When the point defect Hf_Ta in C15 V2Ta in Fd-3m, No. 227 (site fraction 1/8) is calculated with r²SCAN, the energy of substitution is 0.6 eV. We ran HSE on the point defect Cd_Pt in Pt2B in P6_3/mmc, No. 194 (site fraction 1/16) (remark: doubtful: it includes the strain energy of another functional's geometry) and found that its energy of substitution is 0.0 eV. When the point defect Zn_Al in AlCd2LiSe4 in I-4, No. 82 (site fraction 1/5) is calculated with r²SCAN+rVV10, the energy of substitution is 2.3 eV. We ran r²SCAN on Li substituting for Zn (site 3 of 3) in Sc4AuZn3 in P4/mmm (1 in 12) and found that its energy of substitution is 1.0 eV. When the point defect Mn_Co (site 3 of 3) in PdCo5Fe6 in P-3m1, No. 164 (site fraction 1/15) is calculated with GGA-PBEsol, the energy of substitution is 0.4 eV. We ran HSE on Cl substituting for Se (4-fold site) in Rh4InSe8 in I-4m2 (1 in 16) (remark: doubtful: it includes the strain energy of another functional's geometry) and found that its energy of substitution is -0.8 eV. We ran SOGGA on the point defect Hf_Ti in GaNb6Ti in Amm2, No. 38 (site fraction 1/4) (remark: doubtful: it includes the strain energy of another functional's geometry) and found that its energy of substitution is 0.2 eV. When the point defect Nb_Sn in SnSr2O4 in Cmce, No. 64 (site fraction 1/4) is calculated with GGA-PBEsol, the energy of substitution is -2.3 eV. When Pd substituting for Al in delafossite CuAlO2 in R-3m (1 in 13) is calculated with r²SCAN, the energy of substitution is 7.9 eV. We ran r²SCAN+D3(BJ)-ATM+SOC on Sn substituting for Ga (site 5 of 7) in Ga7P3As3Sb in R3m (1 in 21) (remark: doubtful: it includes the strain energy of another functional's geometry) and found that its energy of substitution is 1.7 eV. We ran r²SCAN+rVV10 on P substituting for O (site 1 of 2) in BaRh4O8 in R-3m (1 in 16) and found that its energy of substitution is 1.9 eV. We ran r²SCAN+SOC on the point defect B_P (next to 4 Sc, 4 Ti and 1 Zr) in Ti2ZrScP2 in I4mm, No. 107 (site fraction 1/10) (remark: doubtful: it includes the strain energy of another functional's geometry) and found that its energy of substitution is 3.1 eV. When the point defect Ga_Al (next to 5 Al and 6 Cu) in η2-CuAl (site fraction 1/15) is calculated with GGA-PBEsol, the energy of substitution is 0.2 eV. We ran PET-OMat-S (machine-learned potential) on the point defect Mn_Co (site 3 of 3) in Co7IrSi8 in R3, No. 146 (site fraction 1/14) and found that its energy of substitution is 0.3 eV. When the point defect Hf_Ca in In5ZnCa in P4/mmm, No. 123 (site fraction 1/4) is calculated with PET-OMAD-S (machine-learned potential), the energy of substitution is 1.5 eV. When Co substituting for Cu in AuCu in P-3m1 (1 in 18) is calculated with GGA-PBEsol, the energy of substitution is 0.8 eV. We ran GGA-PBEsol on the point defect Sn_In in Al5InSb6 in P3m1, No. 156 (site fraction 1/4) and found that its energy of substitution is 0.8 eV. When the point defect C_B in Fe4LuB in P6/mmm, No. 191 (site fraction 1/6) is calculated with r²SCAN, the energy of substitution is 0.8 eV. We ran GGA-PBEsol on the point defect Na_Fe in Pt3Fe in P4/mmm, No. 123 (site fraction 1/8) and found that its energy of substitution is 0.5 eV. We ran SevenNet-l3i5 (machine-learned potential) on the point defect S_Se (3-fold site) in Cd2BaCs2Se4 in C2/m, No. 12 (site fraction 1/12) and found that its energy of substitution is 0.1 eV. When the point defect Pd_Cu (site 2 of 4) in ordered Sr0.25Ca0.75Cu in P3m1, No. 156 (site fraction 1/16) is calculated with r²SCAN, the energy of substitution is -1.1 eV. When the point defect Mn_Li in LiRb2As in Cmcm, No. 63 (site fraction 1/8) is calculated with PET-OMat-S (machine-learned potential), the energy of substitution is 1.2 eV. When Hf substituting for Ni in B20 NiSi in P213 (1 in 16) is calculated with PET-OMat-S (machine-learned potential), the energy of substitution is 0.6 eV. When the point defect As_Ge in NiZr4Ge in I422, No. 97 (site fraction 1/4) is calculated with r²SCAN+SOC (remark: doubtful: it includes the strain energy of another functional's geometry), the energy of substitution is -1.0 eV.